Computed values

compound & symmetry & case & method & remark & result \\
\hline
gas-phase ligand exchange Cu(iPr-amd) + SiH2Cl2 → CuCl + SiH2ClN(C(CH3)(NCH(CH3)2))(CH(CH3)2) & - & iPr-amd: N,N'-diisopropylacetamidinate & transition-state theory with Eckart tunneling on PBE0-D3(BJ)//ωB97X-D3(BJ) & not checked against measurements; a lower saddle may exist; overstated, as the saddle lies below the reactants; the pair may be trapped as a complex & log10 of the rate constant in cm³ molecule⁻¹ s⁻¹ (100 °C, high-pressure limit) -9.8; log10 of the rate constant in cm³ molecule⁻¹ s⁻¹ (200 °C, high-pressure limit) -11.0; log10 of the rate constant in cm³ molecule⁻¹ s⁻¹ (300 °C, high-pressure limit) -11.8; log10 of the rate constant in cm³ molecule⁻¹ s⁻¹ (400 °C, high-pressure limit) -12.5 \\
the fourth intermediate in the aqueous cleavage of the Ge-Sn bond of GeF3-SnH3 (a cluster model of GeSn) by F⁻ & - & 3 further explicit waters, etchant at 1 mol/L, associative path; at this point: with the bond broken and a new group on the center & B3LYP-D4/C-PCM & - & Ge-Sn distance (bond to the leaving group) 4.854 Å \\
gaseous GeH & - & name: germylidyne radical & binary-encounter-Bethe (BEB) theory on Hartree-Fock orbitals with an ωB97M-V threshold & not checked against measurements & total electron-impact ionization cross section at 8 eV 0.0720 Å²; total electron-impact ionization cross section at 10 eV 0.541 Å²; total electron-impact ionization cross section at 12 eV 1.31 Å²; total electron-impact ionization cross section at 15 eV 2.29 Å²; total electron-impact ionization cross section at 20 eV 3.45 Å²; total electron-impact ionization cross section at 30 eV 4.67 Å² \\
β-Si3N4 & P63/m & Au on Si's site, net spin 0 μB at charge -1 and 1 μB at charge -2, in a metastable form at charge -1 & DD-r2SCAN & a lower electronic state was found; such barriers missed their lab check, and real ones can be far lower & Marcus capture barrier (hole capture at charge -2) 1.21 eV \\
amorphous-Al$_{2}$O$_{3}$/SnO(001) stack & - & O atom (bonded to 2 Al at 1.69 to 1.74 Å with an angle of 143°; 2.0 Å into the amorphous Al2O3 from the interface) in a stack & HSE06 on HSE06+D3(BJ) geometries & one small model of the interface & intrinsic-atomic-orbital (IAO) charge of O (ground state) -0.96 e \\
amorphous indium gallium zinc oxide with an atomic ratio of In:Ga:Zn = 1:3:6 & - & Zn atom (neighbours O at 1.88, 1.91, 1.95 and 2.32 Å; nearest metal Ga at 2.95 Å; 4.86 Å from the defect) at an O vacancy holding one H (charge 0; as H on metal; the missing O was bonded to 1 Ga and 3 Zn; nearest metals Ga at 1.8 Å, Zn at 2.0 Å, Zn at 2.0 Å, Zn at 2.6 Å and In at 3.3 Å) & LAK on r2SCAN geometries & not checked against measurements; a learned potential made the glass; the isotropic part lacks core polarization; this form is never the stable one in HSE06 & isotropic ⁶⁷Zn hyperfine coupling 8.6 MHz; principal ⁶⁷Zn hyperfine value (smallest in size) 8.2 MHz; principal ⁶⁷Zn hyperfine value (middle in size) 8.3 MHz; principal ⁶⁷Zn hyperfine value (largest in size) 9.3 MHz \\
Ge4Se3S & P-1 & C on Se's site, an ordered alloy, on the 2i site with 3 Ge neighbours at a mean 2.57 Å & HSE06 & a further charge may be stable & highest stable charge 0.00 e; lowest stable charge -2 e \\
Ti(cyclo[CCHCHCHCH])(N(CH3)2)3 adsorbed on Si-terminated C54-TiSi2(111) & - & - & rev-vdW-DF2 & the surface itself rearranges & shortest bond from adsorbate Ti to surface Si 3.12 Å; shortest bond from adsorbate N to surface Si 1.97 Å; shortest bond from adsorbate C to surface Si 1.96 Å; shortest bond from adsorbate C to surface Ti 2.42 Å; longest Ti-N bond length within the adsorbate 2.18 Å; longest C-N bond length within the adsorbate 1.48 Å \\
non-crystalline SiCN hydrogenated to 39 at.% H (cell formula Si$_{36}$N$_{22}$C$_{28}$H$_{54}$) & - & reaction Si-N + NH3 → Si-NH2 + H-N of one molecule with one Si-N bond, at one 1.77 Å bond picked for a low transition state, with the attacked Si bonded to 3 N and 1 C, and the leaving N to 3 Si at angles of 118° and 122° to the bond & r2SCAN+rVV10 & this method missed its lab check on reaction energies; the glass is a bond-switching model & free energy of reaction (each gas at 1 bar, 25 °C) 0.05 eV; free energy of reaction (each gas at 1 bar, 400 °C) 0.66 eV; free energy of reaction (each gas at 1 bar, 900 °C) 1.41 eV \\
reaction CHClBr(g) → CClBr(g) + H(g) & - & - & B2GP-PLYP-D3(BJ)//ωB97X-D3(BJ) & not checked against measurements & bond dissociation energy at 0 K 3.72 eV \\
reaction between adsorbed Al(CH$_{3}$CH(CH$_{2}$)CH$_{3}$)3Cl and adsorbed Rh(PF$_{3}$)$_{2}$ that produces adsorbed Al(CH$_{3}$CH(CH$_{2}$)CH$_{3}$)2Cl and adsorbed Rh(CH$_{3}$CH(CH$_{2}$)CH$_{3}$)(PF$_{3}$)$_{2}$ on RhAl(110) terminated by aluminum and rhodium & - & - & r2SCAN+rVV10//rev-vdW-DF2 & the same calculation in rev-vdW-DF2 missed its lab check & activation barrier from the separately adsorbed reactants 1.18 eV \\
single Li atom on Te-deficient freestanding monolayer 1H-MoTe$_{2}$, one Te atom removed from the top surface & - & - & RPBE on r2SCAN+rVV10 geometries & not checked against measurements & barrier to pass through the sheet from where it lands (from above) 2.50 eV; barrier to pass through the sheet from where it lands (from below) 1.82 eV \\